With DFT-r2SCAN, we obtain for lithium metaarsenate (LiAsO3) (space group Pnma) a net magnetization of 0.00 μ_B/atom. With DFT-r2SCAN, we obtain for sodium hexafluoroarsenate (NaAsF6) (space group Fm-3m) a net magnetization of 0.00 μ_B/atom.